Computed values

1. gaseous AgCl(vtms), vtms: vinyltrimethylsilane: PBE0-D3(BJ) R(Ag-Cl), central atom-ligand 2.280 Å, shortest centre–ligand Ag–C bond length 2.252 Å, longest Ag–C coordination distance at the Ag center 2.255 Å, IAO atomic charge at the Ag center 0.64 e, QTAIM charge on the central Ag 0.48 e